Calculated properties

Within r²SCAN, Ta4W3Pd in Pmmm is found to have an electronic density of states N(EF) with SO coupling of 0.73 per eV per atom.
Ti2BiN in P63/mmc was studied in r²SCAN, where its electronic density of states N(EF) with SO coupling equals 0.46 per eV per atom.
Within r²SCAN, Ti5TaPt2 in P-4m2 is found to have an electronic density of states N(EF) with SO coupling of 0.72 per eV per atom and an atomisation energy per atom including spin-orbit effects of 5.81 eV/atom.
Within r²SCAN, Pt2NiGe in P4/mmm is found to have an electronic density of states N(EF) with SO coupling of 0.25 per eV per atom.